DFT results

At the rev-vdW-DF2 level, HfTiI5Br [Amm2] (2 + 2 superlattice) shows a mean nearest-neighbour (NN) distance of hafnium for a coordination number of 7 of 2.874 Å.